DFT results

Task: estimate the r²SCAN+rVV10 result for KRaCl₃ in No. 148.
Answer: ΔE(VB1–VB2) 0.00 eV

Q: What does r2SCAN give for Pb₂(SeO₄)F₂ in No. 15?
A: The ΔE(VB1–VB2) is 0.60 eV.

Task: estimate the r2SCAN result for SmTb(PO₄)₂ in No. 119.
Answer: ΔE(VB1–VB2) 0.03 eV

Task: estimate the r²SCAN+rVV10 result for BaMg₂Sb₂ in No. 139.
Answer: ΔE(VB1–VB2) 0.39 eV

Task: estimate the r2SCAN result for Na₄Rh₃IrS₈ in No. 166.
Answer: ΔE(VB1–VB2) 0.12 eV

Task: estimate the r²SCAN+rVV10 result for K₃HPo in No. 221.
Answer: ΔE(VB1–VB2) 0.00 eV

Task: estimate the r²SCAN+rVV10 result for K₂Cd₂Te₂S in No. 12.
Answer: ΔE(VB1–VB2) 0.01 eV

Q: What does r2SCAN give for CaY2Si3O10 in P-1?
A: The ΔE(VB1–VB2) is 0.01 eV.

Task: estimate the r²SCAN+rVV10 result for C₃H₁₀BF₄N in No. 11.
Answer: ΔE(VB1–VB2) 0.00 eV

Q: What does r2SCAN give for Li2AgPS4 in Pmn21?
A: The ΔE(VB1–VB2) is 0.00 eV.

Task: estimate the r²SCAN+rVV10 result for SrSnTeSe in No. 25.
Answer: ΔE(VB1–VB2) 1.54 eV

Task: estimate the r2SCAN result for ScMgRhSn in F-43m.
Answer: ΔE(VB1–VB2) 0.39 eV

Task: estimate the r²SCAN+rVV10 result for SiBCNH₃Cl₅ in No. 11.
Answer: ΔE(VB1–VB2) 0.01 eV

Q: What does r2SCAN give for NaLiZnS₂ in No. 156?
A: The ΔE(VB1–VB2) is 0.00 eV.

Q: What does r2SCAN give for NaYGe₂O₆ in No. 15?
A: The ΔE(VB1–VB2) is 0.00 eV.

Q: What does r2SCAN give for Sr₃Ge₂B₆O₁₆ in No. 2?
A: The ΔE(VB1–VB2) is 0.03 eV.

Q: What does r2SCAN give for LiSmO₂ in No. 14?
A: The ΔE(VB1–VB2) is 0.17 eV.

Task: estimate the r2SCAN result for Nd₅As₄O₁₂Cl₃ in No. 13.
Answer: ΔE(VB1–VB2) 0.00 eV

Q: What does r²SCAN+rVV10 give for RbTl₂ScBr₆ in No. 148?
A: The ΔE(VB1–VB2) is 0.17 eV.

Task: estimate the r²SCAN+rVV10 result for Bi₂O₂BrCl in No. 99.
Answer: ΔE(VB1–VB2) 0.16 eV

Task: estimate the r2SCAN result for Ba6Y2Ga4O15 in P2/c.
Answer: ΔE(VB1–VB2) 0.00 eV

Q: What does r2SCAN give for Na6UMo4O18 in P-1?
A: The ΔE(VB1–VB2) is 0.00 eV.

Task: estimate the r²SCAN+rVV10 result for C₂₅H₃₄O₃ in No. 1.
Answer: ΔE(VB1–VB2) 0.35 eV

Task: estimate the r²SCAN+rVV10 result for Na₂TlCl₅ in No. 63.
Answer: ΔE(VB1–VB2) 0.33 eV

Task: estimate the r²SCAN+rVV10 result for BaAuScTe2Se in Cmcm.
Answer: ΔE(VB1–VB2) 0.20 eV

Q: What does r2SCAN give for TlLa₂ScO₆ in No. 14?
A: The ΔE(VB1–VB2) is 0.00 eV.

Task: estimate the r²SCAN+rVV10 result for C₄H₁₇N₈O₄PS₂ in No. 2.
Answer: ΔE(VB1–VB2) 0.11 eV

Task: estimate the r2SCAN result for K2PmYO4 in P2/m.
Answer: ΔE(VB1–VB2) 0.00 eV

Task: estimate the r²SCAN+rVV10 result for TlInCl₂ in No. 38.
Answer: ΔE(VB1–VB2) 1.73 eV

Task: estimate the r²SCAN+rVV10 result for BaScSe3 in C2/m.
Answer: ΔE(VB1–VB2) 0.19 eV

Q: What does r2SCAN give for Na₃LiHf₂Se₆ in No. 12?
A: The ΔE(VB1–VB2) is 0.00 eV.

Q: What does r2SCAN give for Sr₂(CN₂)Cl₂ in No. 12?
A: The ΔE(VB1–VB2) is 0.00 eV.